| compound | symmetry | functional | remark | mean electronic relative permittivity | long-wavelength refractive index (mean over directions) |
|---|---|---|---|---|---|
| MgAg2SiTe4 | I-4, #82 | EV93 | doubtful | 8.003 | 2.829 |